{"formula": "Bi₂Ag₂RbNaK₂", "sg": "Pm, #6", "xc": "revPBE0", "remark": "doubtful: it includes the strain energy of another functional's geometry", "ΔH_mix relative to K₃RbAg₂Bi₂ (Pm) and Na₃RbAg₂Bi₂ (Pm) [meV atom⁻¹]": 3.362}